| Compound | Space group | Functional | Resistivity times mean free path along worst axis [×10⁻¹⁶ Ω m²] |
|---|---|---|---|
| Y6RhAg5 | Cmmm, No. 65 | DFT (r2SCAN) | 17.9 |